r2SCAN + T-matrix and Boltzmann transport predicts that a substitutional molybdenum impurity at the carbon site (Mo_C) in 3C-silicon carbide (F-43m) (q = +2, Mo relaxed off-site, no electron–phonon scattering, defect density 1e20 cm⁻³) (remark: this method missed its lab check on dopants that give free carriers; may not be converged in the phonon mesh) has a lattice thermal conductivity at 300 K with defect scattering from the mass difference only of 211 W/m-K.